Computed values

When Bi4O2S2TeSe [Cm] is calculated with rVV10, the hole eff. mass (directional harmonic avg.) is 0.561 mₑ, the G_Hill is 11.57 GPa, the aggregate Young's modulus Y (VRH) is 30.58 GPa and the ν (Hill average) is 0.322.